Ca3MgSe4 (space group Pm-3m)
functional: DFT-PBEsol
m$_e$*: 0.17 m0

1T-hafnium disulfide (space group P$\bar{3}$m1, #164), ultrathin sheet, 2 layers
functional: DFT-r2SCAN
m$_e$*: 0.45 m0

orthorhombic aluminum niobate (space group Cmmm, #65)
functional: DFT-r2SCAN
m$_e$*: 0.92 m0

ordered In$_{0.5}$Ga$_{0.5}$AlO$_{3}$ (space group Cm, monoclinic)
functional: DFT-PBE
m$_e$*: 0.30 m0

epsilon-InSe (space group P-6m2)
functional: PBE+D3(BJ)
m$_e$*: 0.07 m0
lab value: InSe (phase not stated): electron mass 0.143 m_e

Ge3Sn2SiN8 (space group Pm)
functional: DFT-r2SCAN
m$_e$*: 0.24 m0

rhombohedral Cu$_3$AgO$_2$ (space group R$\bar{3}$m, #166)
functional: DFT-r2SCAN
m$_e$*: 1.00 m0

monoclinic ZnCdGeSiO$_6$ (space group Pc, #7)
functional: mBJ
m$_e$*: 0.35 m0

monoclinic Hf$_2$SSe$_3$ (space group Pm, #6)
functional: DFT (LDA)
m$_e$*: 0.42 m0

orthorhombic WMoO$_6$ (space group Pmn2$_1$, #31)
functional: rev-vdW-DF2
m$_e$*: 0.77 m0

monoclinic In$_2$Sc$_3$N$_5$ (space group C2/m, #12)
functional: DFT-PBEsol
m$_e$*: 0.51 m0

tetragonal SrPbSi$_2$O$_6$ (space group P4/mmm, #123)
functional: DFT-PBE
m$_e$*: 0.33 m0

rhombohedral MoSeTe (space group R3m, #160)
functional: DFT (LDA)
m$_e$*: 0.60 m0

monoclinic Al$_3$In$_3$Ga$_2$P$_2$As$_6$ (space group Pm, #6)
functional: DFT-PBEsol
m$_e$*: 0.06 m0

monoclinic BiSbSeTe$_2$ (space group P2$_1$/m, #11), ultrathin sheet, 1 layer
functional: PBE+D3(BJ)
m$_e$*: 0.10 m0

triclinic TlTiAsSe$_5$ (space group P$\bar{1}$, #2)
functional: DFT-PBEsol
remark: doubtful
m$_e$*: 0.85 m0

tetragonal Cs$_5$Sr$_2$Sb$_3$ (space group I4/mmm, #139)
functional: DFT-PBEsol
m$_e$*: 0.21 m0

orthorhombic Pb$_4$Hf$_2$TiSnO$_{12}$ (space group Imm2, #44)
functional: SCAN
m$_e$*: 0.33 m0

triclinic Sc$_2$YInAl$_2$N$_6$ (space group P1, #1)
functional: DFT-PBE
m$_e$*: 0.50 m0

monoclinic HfPtS$_2$Se$_2$ (space group Pm, #6), ultrathin sheet, 2 layers
functional: DFT-r2SCAN
m$_e$*: 0.48 m0

CaZrO3 (space group P3m1)
functional: DFT-PBEsol
remark: doubtful
m$_e$*: 1.25 m0

monoclinic Li$_2$GaAlO$_4$ (space group C2/m, #12)
functional: DFT-PBE
m$_e$*: 0.47 m0

hexagonal WAsBr (space group P6$_3$mc, #186)
functional: r2SCAN+rVV10
m$_e$*: 0.50 m0

orthorhombic Sc$_6$Ga$_2$AlInN$_{10}$ (space group Amm2, #38)
functional: DFT-PBEsol
remark: doubtful: the gap is so narrow that the bands may be inverted
m$_e$*: 0.24 m0

trigonal Ga$_2$TeSe (space group P$\bar{3}$m1, #164), ultrathin sheet, 2 layers
functional: PBE+D4
m$_e$*: 0.13 m0

trigonal Ga$_3$Al$_2$InN$_6$ (space group P31m, #157)
functional: DFT-r2SCAN
m$_e$*: 0.22 m0

monoclinic Y$_2$Sc$_2$AlInN$_6$ (space group Cm, #8)
functional: vdW-DF-C09
m$_e$*: 0.36 m0

monoclinic SnSSe (space group P2/m, #10), ultrathin sheet, 3 layers
functional: PBE+D3(BJ)
m$_e$*: 0.37 m0

hexagonal molybdenum ditelluride, ultrathin sheet, 3 layers
functional: GLLB-SC
remark: doubtful
m$_e$*: 0.56 m0

tetragonal Pb$_3$STe$_2$ (space group I4/mmm, #139)
functional: PW91
remark: doubtful: the gap is so narrow that the bands may be inverted
m$_e$*: 0.15 m0

monoclinic Sc$_3$In$_2$GaN$_6$ (space group C2/m, #12)
functional: DFT-PBE
m$_e$*: 0.07 m0

monoclinic Al$_6$As$_2$PSb$_3$ (space group Cm, #8)
functional: optB88-vdW
m$_e$*: 0.11 m0